{"compound": "Nb2Pd9Sb", "space_group": "No. 123", "system": "neutral antimony on the palladium site (Sb(Pd)) (site 1 of 4), simulation box of 24 atoms", "method": "r2SCAN+SOC", "mean density of states in a window of roughly ±0.4 eV centred on EF [states/eV per atom]": 0.622}
{"compound": "SrAg5Al7", "space_group": "No. 44", "system": "palladium on the silver site (Pd(Ag)) (12-fold site), Pd doping level: 20%", "method": "mBEEF", "mean density of states in a window of roughly ±0.4 eV centred on EF [states/eV per atom]": 0.284}
{"compound": "ordered PdNiSn0.75Ge0.25", "space_group": "No. 8", "method": "HSE06 hybrid DFT", "remark": "doubtful: it relaxed to a cell whose proportions differ from the given one's by over 8%", "mean density of states in a window of roughly ±0.4 eV centred on EF [states/eV per atom]": 0.218, "PdNiSn–PdNiGe mixing energy (P21/m endmembers as reference) [meV/atom]": 17.71}
{"compound": "Ti4MoCu3", "space_group": "No. 123", "system": "niobium on the molybdenum site (Nb(Mo)), substituted fraction x = 1/4", "method": "r2SCAN meta-GGA", "mean density of states in a window of roughly ±0.4 eV centred on EF [states/eV per atom]": 0.889, "degree of spin polarisation around EF [%]": 5.08, "M_tot per cell [μB]": 9.366, "largest local magnetic moment (spin contribution) [μB]": 0.776}
{"compound": "Fe6PtPdNi4", "space_group": "No. 99", "system": "silver on the nickel site (Ag(Ni)) (site 1 of 4), Ag doping level: 25%", "method": "optB86b-vdW", "mean density of states in a window of roughly ±0.4 eV centred on EF [states/eV per atom]": 0.852, "degree of spin polarisation around EF [%]": -51.00, "M_tot per cell [μB]": 18.7, "largest local magnetic moment (spin contribution) [μB]": 2.751}
{"compound": "TaW2Mo3C3", "space_group": "No. 8", "method": "DFT (PBEsol)", "mean density of states in a window of roughly ±0.4 eV centred on EF [states/eV per atom]": 0.458}
{"compound": "ordered Sn0.1Ge0.9", "space_group": "No. 119", "system": "neutral germanium monovacancy (V(Ge)) (site 1 of 5), simulation box of 30 atoms", "method": "r2SCAN-L", "mean density of states in a window of roughly ±0.4 eV centred on EF [states/eV per atom]": 0.210}
{"compound": "SnGe5Si2", "space_group": "Pmm2", "system": "neutral Sn vacancy, 32-atom cell", "method": "DFT (PBEsol)", "mean density of states in a window of roughly ±0.4 eV centred on EF [states/eV per atom]": 0.202}
{"compound": "Sc3Pd12Sb", "space_group": "P4/mmm", "system": "neutral C interstitial, 32-atom cell", "method": "SG4", "mean density of states in a window of roughly ±0.4 eV centred on EF [states/eV per atom]": 0.400}
{"compound": "ScTiPd6", "space_group": "No. 123", "method": "r2SCAN meta-GGA", "remark": "doubtful", "mean density of states in a window of roughly ±0.4 eV centred on EF [states/eV per atom]": 0.525}
{"compound": "B2 CoGa", "system": "iron on the gallium site (Fe(Ga)), substituted fraction x = 1/16", "method": "BEEF-vdW", "mean density of states in a window of roughly ±0.4 eV centred on EF [states/eV per atom]": 0.566, "degree of spin polarisation around EF [%]": 12.29, "M_tot per cell [μB]": 7.492, "largest local magnetic moment (spin contribution) [μB]": 2.832}
{"compound": "Co2FeSi", "space_group": "Fm-3m", "system": "Ir substituting for Co, 1 in 16", "method": "r2SCAN meta-GGA", "mean density of states in a window of roughly ±0.4 eV centred on EF [states/eV per atom]": 0.386, "degree of spin polarisation around EF [%]": -26.85, "M_tot per cell [μB]": 47.54, "largest local magnetic moment (spin contribution) [μB]": 3.157}